DFT results

SiC (silicon carbide) [F4̄3m, #216], hafnium on a silicon site at an antiphase domain boundary lying on (110), laterally displaced from the ideal structure, net charge 0 e (e > 0); HSE06 on r2SCAN geometries (remark: not checked against measurements; the reference site may not be converged); segregation energy at the site closest to the fault plane (negative = bound) 0.680 eV; E_seg at the most stable site near the fault, negative for binding -0.467 eV
Ru [P63/mmc], W on Ru's site at the top of the slip by 1/3[1-100] on (0001); DFT (r2SCAN) (remark: not checked against measurements; the reference site may not be converged); segregation energy at the site closest to the fault plane (negative = bound) -0.108 eV; change in fault energy per 1% of sites, estimated for a dilute random solid solution -6.8 mJ/m²